[HSE06 hybrid DFT] Cl₆MgMn₂ (C2/m), two-dimensional (2D) nanosheet, 1 layer thick (remark: not the ground state; doubtful: it includes the strain energy of another functional's geometry): ΔHf = -1.75 eV/atom